Computed values

amorphous In-Ga-Zn-O (In:Ga:Zn = 1:3:6), O atom (bonded to 1 Ga and 3 Zn; 2.86 Å from the defect) at an O vacancy holding one H (charge -1; as H on metal; the missing O was bonded to 4 Zn; nearest metals Zn at 1.6 Å, Zn at 1.8 Å, Zn at 1.8 Å, Zn at 2.3 Å and Zn at 3.1 Å)
functional: r2SCAN meta-GGA
remark: not checked against measurements; a learned potential made the glass; metals trap two of the electrons, and in HSE06 such forms are almost never as stable as charge +1; without the cell's charged background, about 0.2 eV higher per unit of positive charge; with the core hole its sign may differ
initial-state O 1s core-level shift (CLS) from the mean O binding energy in the defect-free film: 0.17 eV
ΔE_B(O 1s, initial state) with respect to the same site in the defect-free cell: -0.19 eV

reaction cyclo[C(CH2CH3)CH2CH2CHCH]* → EtCpH* + H* on Al/Ru-terminated RuAl(110), EtCpH: 1-ethylcyclopentadiene
functional: harmonic transition-state theory on RPBE//rev-vdW-DF2
decadic logarithm of the forward rate coefficient in s⁻¹ at 200 °C: 10.1
decadic logarithm of the forward rate coefficient in s⁻¹ at 300 °C: 10.6
decadic logarithm of the forward rate coefficient in s⁻¹ at 400 °C: 11.0
log10 of the reverse rate coefficient in s⁻¹ per surface site at 300 °C, for unit coverages of the reacting species: 7.4